DFT results

With r²SCAN, we obtain for PbSiGe2 in C2/m, monoclinic a lowest optical phonon at the zone centre (negative if imaginary) of 33.91 cm⁻¹.
With r²SCAN, we obtain for K2ZnGeCl6 in R3, rhombohedral (-1.5% (10-10) biaxial strain) a lowest optical phonon at the zone centre (negative if imaginary) of 33.71 cm⁻¹.
Calculations on Al2Ge4O11 in P-1, triclinic (cell parameters taken from Al2Si4O11) with HSE06+D3(BJ) yield a lowest optical phonon at the zone centre (negative if imaginary) of 42.76 cm⁻¹.
Calculations on Co2TaSi2 in I4/mmm, tetragonal with PET-OMat-S (machine-learned potential) yield a lowest optical phonon at the zone centre (negative if imaginary) of 117.5 cm⁻¹.